Calculated properties

[r2SCAN+rVV10] tetragonal RbCsH2 in P4/mmm: average volume per atom = 29 Å^3/atom
[r2SCAN] Eu4N2HBr in R-3m: average volume per atom = 20 Å^3/atom
[r2SCAN] tetragonal SnU2N2 in I4/mmm: average volume per atom = 19 Å^3/atom
[r2SCAN+rVV10] tetragonal MgLu2Se4 in P4_122: modulus of elasticity in shear = 33.7 GPa, elastic modulus (E) = 83.3 GPa
[r2SCAN] MgPd2Ag in I4/mmm: average volume per atom = 16 Å^3/atom
[r2SCAN] cubic Al3CoGd in Pm-3m: calculated density = 5.45 g/cm3, decomposition energy ΔE_d (compound minus competing phases) = 225 meV per atom, cohesive energy (E_coh) = 4.24 eV/atom, electronic DOS g(E_F) = 0.33 per eV per atom
[HSE06] orthorhombic YBS3 in Pna2_1: calculated bandgap = 3.3 eV
[r2SCAN] monoclinic YBO3 (yttrium orthoborate) in Cm: calculated density = 4.56 g/cm3, cohesive energy (E_coh) = 7.06 eV/atom
[r2SCAN+rVV10] trigonal Tb8Ba3C4Cl14 in P-3 (remark: 4f levels left out): calculated bandgap = 1.1 eV
[G0W0 with the Bethe-Salpeter equation (from r2SCAN)] orthorhombic ZrCaTlF7 in Cmcm: calculated optical band gap (G0W0-BSE) = 7.38 eV, lowest G₀W₀-BSE excitation energy at Q = 0 = 7.46 eV, calculated exciton binding energy included in the optical gap = 1.47 eV
[r2SCAN] alamosite-type lead metagermanate: net magnetization = 0.0 μ_B/atom
[PBE] cubic argentous oxide: net magnetization = 0.0 μ_B/atom
[r2SCAN+rVV10] trigonal Li2ZrN2 (lithium zirconium nitride) in P-3m1: modulus of elasticity in shear = 124 GPa, elastic modulus (E) = 290 GPa
[PBE] rhombohedral Co2LiSb3As3 in R-3: net magnetization = 0.0 μ_B/atom
[r2SCAN] PtMoO4 in C2/c: formation energy per atom = -1.5 eV/atom
[r2SCAN] tetragonal Al2TiGe in I-4m2, no spin: formation energy per atom = -0.4 eV/atom
[HSEsol] hexagonal Zr2K3Cl9 in P6_3/m: net magnetization = 0.0 μ_B/atom
[r2SCAN+D3] BaCe3O4Cl4 in P4mm: net magnetization = 0.2 μ_B/atom
[HSE06] tetragonal AgKO in I4/mmm: calculated smallest valence-to-conduction band separation at the same k-point = 2.94 eV
[HSE06] orthorhombic IrBiS3 in Pnma: calculated bandgap = 1.1 eV
[r2SCAN+rVV10] tetragonal MgRb2SiS4 in I-4: calculated bandgap = 4.1 eV
[r2SCAN] Co3InGe2 in P6/mmm: net magnetization = 0.0 μ_B/atom
[r2SCAN+rVV10] tetragonal Os2BaGe2 in I4/mmm: net magnetization = 0.0 μ_B/atom
[G0W0 from r2SCAN] rhombohedral MgIn2Se4 (magnesium indium selenide) in R-3m: minimum direct band gap E_g (G0W0 on r2SCAN) = 1.74 eV, energy difference between the lowest direct and fundamental quasiparticle gaps (G₀W₀, r²SCAN starting point) = 0.00 eV
[r2SCAN] Ba5Fe11BO23 in P3: average volume per atom = 15 Å^3/atom
[r2SCAN] cubic MnLiF3 in Pm-3m: formation energy per atom = -2.7 eV/atom
[an optimally tuned hybrid (PBE-based, with a spin-orbit correction)] orthorhombic CsPbCl3 in Pnma: calculated smallest vertical gap minus fundamental gap at the optimally tuned hybrid level = 0.00 eV
[r2SCAN] hexagonal In2Pd3Ni3Si in P-62m: bulk modulus B_0 = 144 GPa
[r2SCAN] rhombohedral CrCo3AgSe5 in R3m: net magnetization = 0.0 μ_B/atom
[r2SCAN] hexagonal CoB (cobalt monoboride) in P6/mmm: calculated density = 7.11 g/cm3, decomposition energy ΔE_d (compound minus competing phases) = 283 meV per atom, cohesive energy (E_coh) = 5.46 eV/atom, electronic DOS g(E_F) = 0.57 per eV per atom [experiment: CoB (Pnma): density = 7.25 g/cm³ (single crystal, 291 K, specific gravity)]
[r2SCAN+rVV10] rhombohedral TiCuS2 in R3m: net magnetization = 0.0 μ_B/atom
[r2SCAN+U] orthorhombic FeAg2O4 in Pnma: formation energy per atom = -0.5 eV/atom